AlMeCl2 adsorbed on bare monoclinic ZrO2(-111), molecular adsorption, coverage 0.75 nm⁻²
functional: r²SCAN+rVV10
Q$_{Bader}$(adsorbate), net: 0.09 e
vacuum level shift upon adsorption: 0.40 eV

cyclo[CH2CH2CHCHCH] adsorbed on Ni(111)
functional: rev-vdW-DF2
adsorbate net charge from Bader charge analysis: -0.19 e
ΔΦ$_{ads}$ at an area of 0.85 nm² per adsorbate: -1.05 eV
wavenumber of the stiffest harmonic adsorbate mode: 3034 1/cm

SiCl$_{2}$ adsorbed on the clean C54 TiSi$_{2}$(001) surface, molecular adsorption, coverage 0.64 nm⁻²
functional: r²SCAN+rVV10
remark: the thin slab distorts; the surface is metastable, as it has a lower form; at best metastable, as a reacted form is lower in r2SCAN+rVV10
Q$_{Bader}$(adsorbate), net: -1.33 e
adsorption-induced work function change: 0.20 eV

CHCHCC adsorbed on IrAl(110) exposing both Al and Ir atoms
functional: rev-vdW-DF2
adsorbate net charge from Bader charge analysis: -1.20 e
ΔΦ$_{ads}$ at an area of 1.02 nm² per adsorbate: -0.46 eV
wavenumber of the stiffest harmonic adsorbate mode: 3037 1/cm